DFT results

Crystal & Symmetry & Functional & Result \\
\hline
Ca2Zr7O16 & P-1 & HSE06 & calculated band gap Eg 5.47 eV \\
MgIn4P4Te & P1 & r2SCAN+rVV10 & ρ 4.54 g/cm3; E_coh per atom 3.35 eV/atom \\
NiPtO₃ & R3̄, No. 148 & r2SCAN+U & formation energy from the elements -0.92 eV/atom \\
Tm₅Pb₂Ge₂ & Cmce, No. 64 & r2SCAN & bulk modulus B 67 GPa \\
LaBi₂ & Cmce, No. 64 & r2SCAN & shear modulus μ 24 GPa; modulus of elasticity 63 GPa \\
CaSbS₂F & Pca2₁, No. 29 & an optimally tuned hybrid with spin-orbit coupling & calculated band gap Eg 1.64 eV \\
FeB-type HfB & Pnma, No. 62 & PBEsol & electrical resistivity of a square nanowire 8 nm wide at 300 K (with SOC) 17.2 micro-ohm cm \\
LiBa₂InTe₃ & P6₃mc, No. 186 & HSE06 & calculated min. direct gap 2.11 eV; calculated band gap in the presence of spin-orbit coupling 1.82 eV \\